{"compound": "Nb5GaSb2", "space_group": "C2/c", "method": "HISS", "N(E) within ~0.4 eV of E_F [states/eV per atom]": 0.371}
{"compound": "Hf1 S3 Se1 Zr1", "space_group": "C2/m", "system": "two-dimensional crystal, 2 layers", "method": "WC", "valence band maximum below the vacuum level [eV]": 6.05}
{"compound": "Au1 Ir1 Sr4", "space_group": "P4/mmm", "system": "(101) surface, 4.2 Å film", "method": "DFT-PBEsol", "remark": "doubtful", "N(E) within ~0.2 eV of E_F [states/eV per atom]": 0.484}
{"compound": "As1 In1 N4 Zn2", "space_group": "Pmn21", "method": "DFT-PBEsol", "crystal density [g/cm³]": 6.333, "mean distance to the closest neighbouring atom [Å]": 1.910, "cell parameter a [Å]": 6.560, "unit-cell parameter b [Å]": 5.637, "unit-cell parameter c [Å]": 5.339, "As–neighbour distance averaged over the 4 closest atoms [Å]": 1.821}
{"compound": "Co2 Ir1 Mo1 Si3 Ti2", "space_group": "Pm", "method": "DFT-r2SCAN", "volume per atom [Å^3/atom]": 13.2}
{"compound": "In1 Mg2 Ru1", "space_group": "P63/mmc", "method": "DFT-r2SCAN", "N(E) within ~0.2 eV of E_F [states/eV per atom]": 0.518}
{"compound": "O4 Ru1 Y1", "space_group": "P21/c", "system": "(001) surface, 10.8 Å film", "method": "SevenNet-l3i5 (machine-learned potential)", "surface energy σ [J/m²]": 0.88}
{"compound": "MgMnP", "space_group": "P4/nmm", "method": "DFT-r2SCAN", "cell parameter a [Å]": 3.711, "unit-cell parameter c [Å]": 6.321}
{"compound": "Ga3 Ge1 Sc4", "space_group": "Pmm2", "system": "Sn_Ga center (site 1 of 3), 1 in 12", "method": "DFT-PBEsol", "N(E) within ~0.4 eV of E_F [states/eV per atom]": 0.719}
{"compound": "Ge1 Hf2", "space_group": "I4/mcm", "system": "(101) surface, 10.2 Å film", "method": "DFT-r2SCAN", "workfunction [eV]": 3.51}
{"compound": "Cd4 S1 Se2 Te1", "space_group": "I-42m", "system": "(100) surface, 15.3 Å film", "method": "r²SCAN+D4", "remark": "doubtful: it includes the strain energy of another functional's geometry", "surface energy σ [J/m²]": 0.79}
{"compound": "Pt3 Ru1 Y4", "space_group": "P4/mmm", "method": "DFT-HSE06", "N(E) within ~0.4 eV of E_F [states/eV per atom]": 0.363}